bare Ru(0001) as against amorphous Ta2O5 with 4.7 × 10¹⁴ OH/cm², initial uptake of tricarbonyl(trimethylenemethane)ruthenium after the inhibitor (dimethylamino)trimethylsilane (100 Pa; a layer with a one-molecule gap in each cell wherever it stays), precursor at 10 Pa
functional: transition-state theory on r2SCAN+rVV10 (no better than guessing on published processes)
remark: this method missed its lab check on sticking probabilities; first steps on ideal surfaces, not a film's selectivity; one patch of a glass that a learned potential made; the limits are for a further step that takes 1 s or no time; the slab has a lower form; this approach missed its lab check on selectivity; uptake on Ru(0001) may be too high
minimum log10 ratio of the uptake rate on Ru(0001) to that on Ta2O5 at 150 °C: 20.7
upper limit of log10 of the uptake rate on Ru(0001) over that on Ta2O5 at 150 °C: 25.0